* cubic C14H24Cl12MnN8Nb6 (Fm-3m, cubic): HSE06 theoretical band gap 1.61 eV